Calculated properties

Calculations on KNdP4O12 (P21) with r2SCAN yield a bulk elastic modulus of 48 GPa. Calculations on rhombohedral Tl4Nd3TmS8 (R-3m, rhombohedral) with r²SCAN+rVV10 yield a mean atoms-in-molecules (AIM) basin volume for Tl of 30.1 Å³, a mean atoms-in-molecules (AIM) basin volume for Nd of 19.0 Å³, a mean atoms-in-molecules (AIM) basin volume for Tm of 14.8 Å³ and a mean atoms-in-molecules (AIM) basin volume for S of 29.9 Å³.